We ran TASK on TiGeO₄ [Cmmm, no. 65] (1 + 1 superlattice) and found that its 50th-percentile optical transition energy is 7.974 eV.

We ran rSCAN on potassium peroxide [Cmce, no. 64] and found that its 50th-percentile optical transition energy is 10.02 eV.